clinopyroxene ZnSiO3 (space group C2/c) was studied in DFT (r2SCAN), where its r2SCAN-calculated ε_inf equals 3.05.
trigonal LiCaCuSiS4 (space group P31) was studied in DFT (r2SCAN), where its r2SCAN-calculated ε_inf equals 5.14.
TiSn2O6 (space group P42/mnm) was studied in DFT (r2SCAN), where its r2SCAN-calculated ε_inf equals 4.89.
When TiO2 (rutile, P42/mnm) is measured, the electronic permittivity is 7.37 (weighted mean over directions). Within DFT (r2SCAN), orthorhombic TiO2 (space group Pbcn) is found to have a r2SCAN-calculated ε_inf of 6.88.
rhombohedral AgTaI6 (space group R-3) was studied in DFT (r2SCAN), where its r2SCAN-calculated ε_inf equals 9.33.
Within DFT (r2SCAN), cubic ZnBe3Se4 (space group P-43m) is found to have a r2SCAN-calculated ε_inf of 5.78.
triclinic Bi4As4O11S (space group P1) was studied in DFT (r2SCAN), where its r2SCAN-calculated ε_inf equals 5.37.
Sr2AlNbO6 (space group Fm-3m) was studied in DFT (r2SCAN), where its r2SCAN-calculated ε_inf equals 4.24.
Within DFT (r2SCAN), tetragonal TaO2Br (space group P4/mmm) is found to have a r2SCAN-calculated ε_inf of 4.32.
perovskite HgTiO3 (space group R-3c) was studied in DFT (r2SCAN), where its r2SCAN-calculated ε_inf equals 7.57.
cubic NaTlSe (space group F-43m) was studied in DFT (r2SCAN), where its r2SCAN-calculated ε_inf equals 6.25.
Within DFT (r2SCAN), monoclinic SbTeI (space group C2/m) is found to have a r2SCAN-calculated ε_inf of 10.53.
tetragonal LaYO2Te (space group I4mm) was studied in DFT (r2SCAN), where its r2SCAN-calculated ε_inf equals 6.30.
Within DFT (r2SCAN), Cs2RuOs(CN)6 (space group Fm-3m) is found to have a r2SCAN-calculated ε_inf of 4.29.
cubic Li6Zn13O16 (space group P-43n) was studied in DFT (r2SCAN), where its r2SCAN-calculated ε_inf equals 3.88.
CuBO2 (space group I-4m2) was studied in DFT (r2SCAN), where its r2SCAN-calculated ε_inf equals 5.99.
orthorhombic ScSbO4 (space group Cmmm) was studied in DFT (r2SCAN), where its r2SCAN-calculated ε_inf equals 4.14.
antifluorite Na2O was studied in DFT (r2SCAN), where its r2SCAN-calculated ε_inf equals 2.85.
InGaP2 (space group Pmc21) was studied in DFT (r2SCAN), where its r2SCAN-calculated ε_inf equals 9.30.
Within DFT (r2SCAN), trigonal Al2Si7C7N2 (space group P3m1) is found to have a r2SCAN-calculated ε_inf of 6.03.
Experimentally, BeTe (zinc blende, F-43m) has an electronic permittivity of 7 (298 K, infrared reflection). wurtzite BeTe (space group P63mc) was studied in DFT (r2SCAN), where its r2SCAN-calculated ε_inf equals 6.83.
calcite-type GaBO3 was studied in DFT (r2SCAN), where its r2SCAN-calculated ε_inf equals 3.46.
Within DFT (r2SCAN), orthorhombic Ca2GeO4 (space group Pnma) is found to have a r2SCAN-calculated ε_inf of 3.01.
Within DFT (r2SCAN), AgGe2Br5 (space group C2/m) is found to have a r2SCAN-calculated ε_inf of 5.39.
3R-YCuO2 was studied in DFT (r2SCAN), where its r2SCAN-calculated ε_inf equals 4.63.
Within DFT (r2SCAN), GaPSe2S2 (space group C2) is found to have a r2SCAN-calculated ε_inf of 5.99.
When HgSe (zincblende, F-43m) is measured, the electronic permittivity is 15.9. cinnabar-type HgSe was studied in DFT (r2SCAN), where its r2SCAN-calculated ε_inf equals 9.48.
tetragonal La2O2Te (space group I4/mmm) was studied in DFT (r2SCAN), where its r2SCAN-calculated ε_inf equals 6.21.
tetragonal ZnB2Se4 (space group I-4) was studied in DFT (r2SCAN), where its r2SCAN-calculated ε_inf equals 7.22.
AlS (space group Imm2) was studied in DFT (r2SCAN), where its r2SCAN-calculated ε_inf equals 5.21.
Hg3ZnAu8O16 (space group P-4m2) was studied in DFT (r2SCAN), where its r2SCAN-calculated ε_inf equals 6.21.
rhombohedral AlRhO3 (space group R-3) was studied in DFT (r2SCAN), where its r2SCAN-calculated ε_inf equals 5.84.